First-principles data

Ca3Ga2Ge4O14 (P321, no. 150), temperature: 300 by r²SCAN -> r2SCAN Boltzmann-transport lattice thermal conductivity κl along the best-conducting direction at 300 K 1.50 W/(m·K), isotope-pure κph at T = 300 K, averaged over directions (BTE, r2SCAN) 1.24 W/(m·K), 4-phonon to total scattering rate ratio for heat-carrying modes (phonon BTE, r2SCAN, 300 K) 24.0 %, phonon MFP at 50% of cumulative κL at 300 K from the Boltzmann transport equation with r2SCAN 1.2 nm, lattice thermal conductivity along the a axis at 300 K from the Boltzmann transport equation with r2SCAN 1.10 W/(m·K), phonon thermal conductivity along b at 300 K from r²SCAN Boltzmann transport calculations 1.10 W/(m·K)
LiHo3Ge2O8F2 (C2/c) by r²SCAN -> r2SCAN Boltzmann-transport lattice thermal conductivity κl along the best-conducting direction at 300 K 2.87 W/(m·K)
MoTe2 (R3m) by r2SCAN+rVV10 -> r2SCAN Boltzmann-transport lattice thermal conductivity κl along the best-conducting direction at 300 K 25.87 W/(m·K)
Cs2Ag2ZrSe4 (C222) by r2SCAN+rVV10 -> r2SCAN Boltzmann-transport lattice thermal conductivity κl along the best-conducting direction at 300 K 0.81 W/(m·K)